Calculated properties

Ca2(CN2)F2 in P-3m1
functional: DFT-HSE06
calculated electronic band gap: 5.44 eV